Computed values

Within r2SCAN meta-GGA, MoIrAl3 in Pm-3m is found to have a maximum local magnetic moment of 1.26 μB, a μ0M of 0.25 T, a magnitude of the spin polarisation P at the Fermi energy of 60 % and an energy advantage of parallel spin alignment over the best alternative arrangement of 4 meV per magnetic atom.
Within DFT (PBEsol), Cr5CoGa3 in I4mm (remark: the magnetic order is undecided) is found to have a maximum local magnetic moment of 1.66 μB, a μ0M of 0.00 T and a magnitude of the spin polarisation P at the Fermi energy of 0.00 %.
Within r2SCAN+U+rVV10, Ta2MoO7 in P1 is found to have a maximum local magnetic moment of 1.72 μB, a μ0M of 0.00 T and an energy advantage of parallel spin alignment over the best alternative arrangement of -4 meV per magnetic atom.
MnFeF5 in C2/c was studied in r2SCAN+U, where its maximum local magnetic moment equals 4.14 μB, its μ0M equals 0.00 T and its energy advantage of parallel spin alignment over the best alternative arrangement equals -86 meV per magnetic atom.